Calculated properties

| Crystal | System | Method | Remark | Areal density of contacts between nitrogen in the film and rhenium in the electrode [per nm²] | Shortest N(film)–Re(electrode) distance [Å] | Mean interfacial bond length between film N and electrode Re [Å] | Areal density of contacts between aluminum in the film and rhenium in the electrode [per nm²] | Shortest Al(film)–Re(electrode) distance [Å] | Mean interfacial bond length between film Al and electrode Re [Å] |
|---|---|---|---|---|---|---|---|---|---|
| capacitor stack at 0 V (film: wurtzite Al0.67Sc0.33N (0001), both electrodes: Re (0001)) | 8 cation planes thick, ordered alloy with zigzag chains of the rarer cation, hcp Re strained to fit the film, abrupt single-domain model, at the interface that the polarization points away from | r2SCAN+rVV10 | not checked against measurements | 21.7 | 2.28 | 2.34 | 14.5 | 2.63 | 2.90 |